DFT results

- zinc oxide (P63mc), wurtzite-type, stretched along [2-1-13] with transverse and shear stresses relaxed to zero: HSE06 on r²SCAN geometries (remark: the same calculation in r2SCAN missed its lab check) estimated ideal tensile strength σ_ideal at the r2SCAN peak-stress strain 22.8 GPa
- Σ17 (410)[001] symmetric tilt grain boundary in fcc Cu, tensile test perpendicular to the GB plane at 0 K with fixed in-plane lattice parameters, 54-site bicrystal 3.6 Å wide at its narrowest, GBs 12 Å apart, E_cut = 450 eV: RPBE (remark: not checked against measurements; usually a few % past an instability) ideal tensile strength σ_max (peak normal stress) 11.3 GPa
- platinum dialuminide (Fm-3m), fluorite lattice, [111] tensile loading under constant 4 GPa hydrostatic confinement, all other strains free to relax, stress and strain as increments from the hydrostatic preload: GGA-PBEsol (remark: not checked against measurements; in r2SCAN an instability sets in before the peak) ideal strength in tension (first peak of the true stress vs. strain curve) 20.4 GPa, nominal tensile strain at the stress maximum 32.5 %
- boron arsenide (F-43m), tensile axis ∥ [211], all other σij = 0: GGA-PBEsol (remark: the same calculation in r2SCAN missed its lab check) ideal strength in tension (first peak of the true stress vs. strain curve) 30.7 GPa